Calculated properties

LDA run on Sc2InGaO6 [No. 8] finished: calculated band gap = 2.79 eV